First-principles data

1. karrooite (MgTi2O5) [Cmcm], +2% biaxial strain in the (100) plane, other dimensions held: r2SCAN (remark: doubtful) me* 2.02 mₑ
2. Y2TiSiO7 [Cm]: r²SCAN+rVV10 me* 2.97 mₑ
3. O3SnZn [C2/m, no. 12], uniaxial [010] strain of +2%: LAK me* 0.22 mₑ
4. vacancy-ordered double perovskite Cl6Rb2Sn, uniaxial [110] strain of +3%: AM05 me* 0.58 mₑ
5. SnBi2Sb2Te7 [P-3m1]: r2SCAN (remark: doubtful: the gap is so narrow that the bands may be inverted) me* 0.05 mₑ
6. H8In2Mg [P-3m1, no. 164]: PBEsol me* 0.60 mₑ
7. CdZnGeO4 [Imma], on the lattice of CdZnSnO4: PBEsol me* 0.14 mₑ
8. Cs4F5Tl [C2/m, no. 12]: PBE (remark: doubtful) me* 1.10 mₑ
9. Al3NP2 [I-4m2]: PBEsol me* 0.22 mₑ
10. Cd2HgS5Zn2 [Cm, no. 8]: PBE me* 0.11 mₑ
11. Sb4Se3Te3, sheet, -3% biaxial strain in its plane: PBE me* 0.13 mₑ
12. BaO6SrTi2 [P4/mmm, no. 123]: RPBE+U me* 0.63 mₑ
13. SnSi4Ge5 [Cm]: GFN1-xTB (tight binding) (remark: doubtful: the gap is so narrow that the bands may be inverted) me* 0.35 mₑ
14. GeSi10Sn [Cm, no. 8], (100) biaxial strain, ε = -1%: PBE me* 0.27 mₑ
15. hexagonal BN, (0001) biaxial strain, ε = -3%: LDA me* 0.51 mₑ
16. HfO4Sn [I4_1/a, no. 88], at 4 gigapascals: PBEsol me* 0.38 mₑ
17. CaMgAsBr [Pmm2]: PBEsol me* 0.19 mₑ
18. O6SnSr2Zr [P4/mmm, no. 123]: PBE me* 0.31 mₑ
19. cubic TeZn: PBEsol+D3 me* 0.07 mₑ; vs observed: electron mass = 0.124 m_e (conduction band edge)
20. Ba2O6TiZr [P4/mmm, no. 123]: PBE me* 0.65 mₑ
21. BaLi2MgO8P2 [P-3, no. 147]: r2SCAN me* 0.47 mₑ
22. AlO5YZr [Amm2, no. 38], at 6 gigapascals: WC me* 0.67 mₑ
23. LiNaO2 [P3m1, no. 156]: r2SCAN me* 0.77 mₑ
24. Al2As3In4P3 [Pmm2, no. 25]: PBEsol me* 0.06 mₑ